With r2SCAN+rVV10, we obtain for amorphous (ZnO)0.722(Ga2O3)0.111(GeO2)0.167 (remark: a learned potential made the glass; this method failed its lab check; its conductivities tend to be low) an Allen–Feldman thermal conductivity κ_AF at T = 600 K of 0.846 W/mK.
With r2SCAN+rVV10, we obtain for amorphous (Ta2O5)0.705(SiO2)0.214(La2O3)0.08 (remark: a learned potential made the glass; this method failed its lab check; its conductivities tend to be low) an Allen–Feldman thermal conductivity κ_AF at T = 100 K of 0.349 W/mK, an Allen–Feldman thermal conductivity κ_AF at T = 150 K of 0.464 W/mK, an Allen–Feldman thermal conductivity κ_AF at T = 200 K of 0.546 W/mK, an Allen–Feldman thermal conductivity κ_AF at T = 250 K of 0.606 W/mK, an Allen–Feldman thermal conductivity κ_AF at T = 400 K of 0.712 W/mK and an Allen–Feldman thermal conductivity κ_AF at T = 500 K of 0.748 W/mK.
Calculations on amorphous Ge40As22Se38 with r2SCAN+rVV10 (remark: a learned potential made the glass; this method failed its lab check; its conductivities tend to be low) yield an Allen–Feldman thermal conductivity κ_AF at T = 600 K of 0.204 W/mK.
Calculations on amorphous Ge50Se25Te25 with r2SCAN+rVV10 (remark: a learned potential made the glass; this method failed its lab check; its conductivities tend to be low) yield an Allen–Feldman thermal conductivity κ_AF at T = 600 K of 0.183 W/mK.
With r2SCAN+rVV10, we obtain for amorphous C61Si26N13 at 2.732 g/cm³ (remark: a learned potential made the glass; this method failed its lab check; its conductivities tend to be low) an Allen–Feldman thermal conductivity κ_AF at T = 600 K of 1.75 W/mK.
With r2SCAN+rVV10, we obtain for amorphous Si52B7C23H18 (at.%, 1.902 g/cm3) (remark: a learned potential made the glass; this method failed its lab check; its conductivities tend to be low) an Allen–Feldman thermal conductivity κ_AF at T = 600 K of 0.595 W/mK.
With r2SCAN+rVV10, we obtain for amorphous Sb25Te38Se37 (remark: a learned potential made the glass; this method failed its lab check; its conductivities tend to be low) an Allen–Feldman thermal conductivity κ_AF at T = 600 K of 0.154 W/mK.
Calculations on amorphous Si95B5 oxynitride with 95% N with r2SCAN+rVV10 (remark: a learned potential made the glass; this method failed its lab check; its conductivities tend to be low) yield an Allen–Feldman thermal conductivity κ_AF at T = 100 K of 0.506 W/mK, an Allen–Feldman thermal conductivity κ_AF at T = 150 K of 0.839 W/mK, an Allen–Feldman thermal conductivity κ_AF at T = 200 K of 1.10 W/mK, an Allen–Feldman thermal conductivity κ_AF at T = 250 K of 1.30 W/mK, an Allen–Feldman thermal conductivity κ_AF at T = 400 K of 1.65 W/mK and an Allen–Feldman thermal conductivity κ_AF at T = 500 K of 1.77 W/mK.
With r2SCAN+rVV10, we obtain for amorphous (Ta2O5)0.905(SiO2)0.095 (remark: a learned potential made the glass; this method failed its lab check; its conductivities tend to be low) an Allen–Feldman thermal conductivity κ_AF at T = 100 K of 0.345 W/mK, an Allen–Feldman thermal conductivity κ_AF at T = 150 K of 0.455 W/mK, an Allen–Feldman thermal conductivity κ_AF at T = 200 K of 0.533 W/mK, an Allen–Feldman thermal conductivity κ_AF at T = 250 K of 0.591 W/mK, an Allen–Feldman thermal conductivity κ_AF at T = 400 K of 0.693 W/mK and an Allen–Feldman thermal conductivity κ_AF at T = 500 K of 0.728 W/mK.
Calculations on amorphous (TiO2)0.571(HfO2)0.286(La2O3)0.143 with r2SCAN+rVV10 (remark: a learned potential made the glass; this method failed its lab check; its conductivities tend to be low) yield an Allen–Feldman thermal conductivity κ_AF at T = 600 K of 1.00 W/mK.
Calculations on amorphous Si36N29H35 (at.%, 2.274 g/cm3) with r2SCAN+rVV10 (remark: a learned potential made the glass; this method failed its lab check; its conductivities tend to be low) yield an Allen–Feldman thermal conductivity κ_AF at T = 600 K of 0.973 W/mK.
With r2SCAN+rVV10, we obtain for amorphous Al0.5Y0.5O0.93N0.38 (remark: a learned potential made the glass; this method failed its lab check; its conductivities tend to be low) an Allen–Feldman thermal conductivity κ_AF at T = 600 K of 1.05 W/mK.